HSE06 gives the Au7Ge2In(100) surface [I4/mmm, #139] (8.7 Å film) (remark: doubtful: it includes the strain energy of another functional's geometry) a surface energy of 0.46 J/m2.